{"compound": "Ru(MeCp)2 adsorbed on Ru(0001) precovered with 7.5 NH per nm²", "system": "1.59 nm² cell", "method": "RPBE//rev-vdW-DF2", "remark": "the same calculation in rev-vdW-DF2 missed its lab check on clean surfaces; the layer has a lower arrangement that the search missed; it binds differently on the clean surface", "ΔE_ads relative to the clean surface (positive = weaker adsorption) [eV]": -0.18}
{"compound": "SiHI2 adsorbed on Si-terminated Mo3Si(110) precovered with 8.9 Cl per nm²", "system": "slab area 1.35 × 10⁻¹⁴ cm² per cell", "method": "RPBE//rev-vdW-DF2", "remark": "the same calculation in rev-vdW-DF2 missed its lab check on clean surfaces; the surface itself rearranges; an adsorbed state may be short-lived", "ΔE_ads relative to the clean surface (positive = weaker adsorption) [eV]": 2.53}
{"compound": "SiH3SiH2 adsorbed on Ru/Si-terminated CsCl-type RuSi(110) precovered with 16.5 Ru per nm²", "system": "slab area 0.97 × 10⁻¹⁴ cm² per cell", "method": "r²SCAN+rVV10//rev-vdW-DF2", "remark": "the same calculation in rev-vdW-DF2 missed its lab check on clean surfaces; may include the slab's own magnetism; the program warned about an electronic state; an adsorbed state may be short-lived; a bond is so stretched that an adsorbate may be little more than its pieces", "ΔE_ads relative to the clean surface (positive = weaker adsorption) [eV]": -0.12}
{"compound": "Rh(C2H4)2(O2C5H7) adsorbed on CO-precovered Rh(211) at 7.3 CO nm⁻²", "system": "1.78 nm² cell, acac: acetylacetonate", "method": "RPBE//rev-vdW-DF2", "remark": "the same calculation in rev-vdW-DF2 missed its lab check on clean surfaces; it binds differently on the clean surface", "ΔE_ads relative to the clean surface (positive = weaker adsorption) [eV]": 1.18}
{"compound": "SiH2Cl adsorbed at Ni/Si-terminated NiSi(111) with 1.9 nm⁻² of pre-adsorbed dmap", "system": "1.54 nm² cell, dmap: 1-dimethylamino-2-propoxide", "method": "optB88-vdW//rev-vdW-DF2", "remark": "the same calculation in rev-vdW-DF2 missed its lab check on clean surfaces; the layer has a lower arrangement that the search missed; the clean surface's cell may differ in width", "ΔE_ads relative to the clean surface (positive = weaker adsorption) [eV]": 0.02}
{"compound": "HCOOH adsorbed on C6H6-precovered Mo(321) with 1.2 C6H6 per nm²", "system": "slab area 1.67 × 10⁻¹⁴ cm² per cell", "method": "r²SCAN+rVV10//rev-vdW-DF2", "remark": "the same calculation in rev-vdW-DF2 missed its lab check on clean surfaces; the clean surface's cell may differ in width", "ΔE_ads relative to the clean surface (positive = weaker adsorption) [eV]": -0.05}
{"compound": "N2 on iridium(111) with a Me-amd precoverage of 2.5 per nm²", "system": "1.61 nm² cell, Me-amd: N,N'-dimethylacetamidinate", "method": "r²SCAN+rVV10//rev-vdW-DF2", "remark": "the same calculation in rev-vdW-DF2 missed its lab check on clean surfaces; the clean surface's cell may differ in width", "ΔE_ads relative to the clean surface (positive = weaker adsorption) [eV]": 0.06}
{"compound": "MoH2Cp2 adsorbed on Si-terminated tetragonal MoSi2(112) precovered with 3.6 N(CH3)2 per nm²", "system": "slab area 1.65 × 10⁻¹⁴ cm² per cell", "method": "RPBE//rev-vdW-DF2", "remark": "the same calculation in rev-vdW-DF2 missed its lab check on clean surfaces; an adsorbed state may be short-lived; it binds differently on the clean surface", "ΔE_ads relative to the clean surface (positive = weaker adsorption) [eV]": 2.29}
{"compound": "Ti(N(CH3)2)2Cl2 adsorbed on Al-terminated Al3Ti(110) precovered with 7.1 CH3 per nm²", "system": "slab area 1.4 × 10⁻¹⁴ cm² per cell", "method": "r²SCAN+rVV10//rev-vdW-DF2", "remark": "the same calculation in rev-vdW-DF2 missed its lab check on clean surfaces; an adsorbed state may be short-lived; the layer has a lower arrangement that the search missed; the layer is metastable; it binds differently on the clean surface", "ΔE_ads relative to the clean surface (positive = weaker adsorption) [eV]": 1.80}
{"compound": "Si2H6/CoSi2(111) (Si-terminated) with 3.4 EtCp/nm² preadsorbed", "system": "slab area 1.49 × 10⁻¹⁴ cm² per cell", "method": "optB88-vdW//rev-vdW-DF2", "remark": "the same calculation in rev-vdW-DF2 missed its lab check on clean surfaces; the layer has a lower arrangement that the search missed; the clean surface's cell may differ in width", "ΔE_ads relative to the clean surface (positive = weaker adsorption) [eV]": -0.09}
{"compound": "HCl adsorbed on silicon-terminated RhSi(011) with the MnP structure (lattice axes b < a < c) and a precoverage of 8.8 Cl per nm²", "system": "slab area 1.58 × 10⁻¹⁴ cm² per cell", "method": "rev-vdW-DF2", "remark": "this method missed its lab check on clean surfaces; it binds differently on the clean surface", "ΔE_ads relative to the clean surface (positive = weaker adsorption) [eV]": 0.11}
{"compound": "Ni(Me-amd)2 adsorbed on Al/Ni-terminated NiAl(110) precovered with 5.5 C2H5 per nm²", "system": "1.64 nm² cell, Me-amd: N,N'-dimethylacetamidinate", "method": "rev-vdW-DF2", "remark": "this method missed its lab check on clean surfaces; the layer rearranges into a lower form than its reference; it binds differently on the clean surface", "ΔE_ads relative to the clean surface (positive = weaker adsorption) [eV]": 2.55}
{"compound": "SiH3SiHSiH3 on Si-precovered (11.8 nm⁻²), Si-terminated TaSi2(10-12)", "system": "slab area 1.53 × 10⁻¹⁴ cm² per cell", "method": "RPBE//rev-vdW-DF2", "remark": "the same calculation in rev-vdW-DF2 missed its lab check on clean surfaces; an adsorbate has partly split; an adsorbed state may be short-lived", "ΔE_ads relative to the clean surface (positive = weaker adsorption) [eV]": -0.06}
{"compound": "Al(CH3)2 adsorbed on Al-terminated RuAl(100) precovered with 14.9 F per nm²", "system": "1.07 nm² cell", "method": "rev-vdW-DF2", "remark": "this method missed its lab check on clean surfaces; the surface itself rearranges; it binds differently on the clean surface", "ΔE_ads relative to the clean surface (positive = weaker adsorption) [eV]": -1.88}